Al2Ir3Mn (space group P-3m1, no. 164)
functional: DFT (r2SCAN)
mean atomic volume: 13.6 Å3/atom

Sr2Zn4InAl3 (space group C222), Ga substituting for Zn (site 2 of 3), 1 in 12
functional: DFT-PBEsol
substitution energy: -0.39 eV

CaNb2IrPt (space group Fmm2)
functional: BEEF-vdW
density of electronic states g(E) within roughly 0.4 eV on either side of the Fermi level: 0.822 states/eV per atom

Al12W (space group Im-3, no. 204), cadmium-for-tungsten substitution (Cd_W), 1 out of 4
functional: r²SCAN+SOC
remark: doubtful
density of electronic states g(E) within roughly 0.4 eV on either side of the Fermi level: 0.277 states/eV per atom

TaMoN (space group P4/nmm), Cl substituting for N, 1 in 8
functional: DFT-PBEsol
density of electronic states g(E) within roughly 0.4 eV on either side of the Fermi level: 0.336 states/eV per atom

Ga4InZn3Ca2 (space group P-4m2, no. 115), neutral interstitial hydrogen (H_i), 30-site supercell, all Δμ = 0 relative to the elemental phases
functional: DFT-PBEsol
remark: doubtful: it relaxed to a cell whose proportions differ from the given one's by over 8%
formation enthalpy: 0.24 eV

KMnF4 (space group P21/c), (010) surface, 11.5 Å film
functional: hybrid DFT (HSE06)
specific surface energy: 0.28 J m⁻²

Ti2W3, (0001) film, about 9 Å thick ({111} on the underlying cubic axes), with Ge for the outermost Ti
functional: v2-sregTM
density of electronic states g(E) within roughly 0.2 eV on either side of the Fermi level: 0.873 states/eV per atom

chalcopyrite ZnSiAs2 (space group I-42d)
functional: PET-OMat-S (machine-learned potential)
mean atomic volume: 22.2 Å3/atom

SnCo2Mn (space group P4/mmm, no. 123), neutral antisite cobalt on the tin sublattice (Co_Sn), supercell of 32 atoms
functional: PBEsol+DMFT
largest persistent d-electron local moment in the paramagnet: 3.615 μ_B
instantaneous d-shell moment (maximum over sites): 3.752 μ_B

AlFeRuTa (space group F-43m, no. 216), (110) surface, 4.2 Å thick film
functional: r²SCAN+rVV10
E_vac − EF: 4.61 eV

Al8CuPtRh2 (space group C222, no. 21), palladium-for-copper substitution (Pd_Cu), 1 out of 4
functional: PET-OMat-S (machine-learned potential)
substitution energy: -1.16 eV